Computed values

- Te2 W1 (#62): rVV10 energy difference ΔE with respect to the trigonal prismatic 2H phase -33.37 meV per atom
- Cd3 Se4 Sn2 Te1 (#107): DFT-LDA average volume per atom 24.3 A^3/atom
- β-InSe, +0.8% biaxial strain in the (0001) plane: PBE+D3(BJ) average volume per atom 29.8 A^3/atom
- Bi1 Ga1 Ge2 Se5 (#156), on the lattice of ScGe2BiSe5: DFT-LDA calculated bandgap energy 0.00 eV
- Ge3 Si1 (#164), +0.8% uniaxial strain along [0001]: DFT (PBE) softest optical mode frequency at q = 0 (negative if unstable) 55.05 cm⁻¹
- Ga1 In2 Li4 Sb1 (#166): AM05 ΔH<sub>f</sub> -0.30 eV atom⁻¹
- Ag1 K1 O6 Se1 (#149), at 12 GPa: PBEsol+D3(BJ) harmonic mean of the directional hole effective masses 3.031 mₑ
- Hf5 N8 Si1 (#166): DFT (PBEsol) CBM effective mass 0.33 mₑ
- Ni5Au3 (I4/mmm): r2SCAN meta-GGA (remark: doubtful: it includes the strain energy of another functional's geometry) ΔH<sub>f</sub> 0.16 eV atom⁻¹
- GdCo3B2 (P6/mmm), +3% uniaxial strain along [0001]: LDA (VWN) calculated bandgap energy 0.00 eV
- S8 Ti1 Zr3 (#25): SCAN calculated bandgap energy 0.75 eV
- Co1 Ni1 Pd1 Pt1 (#99): DFT (PBE) net magnetic moment μ 0.81 μB per atom
- Ba1 Mg4 Sb4 Sr1 (#10): PET-OMat-S (machine-learned potential) ΔH<sub>f</sub> -0.75 eV atom⁻¹
- Ba4 O12 Sn3 Zr1 (#229): rigid-ion Morse (force field) Hill shear modulus 94.88 GPa, E<sub>VRH</sub> 237.6 GPa, C11 289.2 GPa, C12 95.17 GPa, C44 93.49 GPa, Poisson's ratio (Voigt–Reuss–Hill average) 0.252
- Ni2PdCuSn4 (P2/m): SevenNet-l3i5 (machine-learned potential) softest optical mode frequency at q = 0 (negative if unstable) 31.67 cm⁻¹
- Cd4 S1 Se1 Te2 (#156), P3m1 order with 10% unlike pairs: SevenNet-l3i5 (machine-learned potential) ΔH<sub>f</sub> -0.52 eV atom⁻¹
- shandite-type Ni3Sn2S2 (R-3m), +3% biaxial strain in the (11-20) plane, other dimensions held: DFT (PBEsol) D(E) averaged from about 0.2 eV below to about 0.2 eV above E<sub>F</sub> 0.544 states/eV per atom, energy difference ΔE with respect to the unstrained lattice 16.23 meV per atom, average in-plane stress (tensile positive) 5.086 GPa
- K1 O6 Sc1 Sn2 (#25), +1.5% biaxial strain in the (010) plane: PET-OMat-S (machine-learned potential) energy difference ΔE with respect to the unstrained lattice 3.699 meV per atom, average in-plane stress (tensile positive) 2.730 GPa
- Al4 Co3 Ni1 (#146): PET-OMat-S (machine-learned potential) B<sub>0</sub> 156 GPa
- Bi1 Ga1 S2 Te1 (#44): PBE0 calculated lowest direct bandgap 2.722 eV
- Br3 Li2 (#167): DFT (PBEsol) average volume per atom 22.5 A^3/atom
- HfSiO4 (F-43m), -1.2% uniaxial strain along [111]: DFT (PBEsol) energy difference ΔE with respect to the unstrained lattice 0.832 meV per atom, applied uniaxial stress (σ > 0 for tension) -0.922 GPa
- S1 Se1 W1, ultrathin sheet, -0.75% biaxial strain in its plane: DFT (PBE) (remark: doubtful) ionisation energy 5.74 eV
- Pb3AsPO8 (R3m), at 8 GPa: PET-OMat-S (machine-learned potential) average volume per atom 13.4 A^3/atom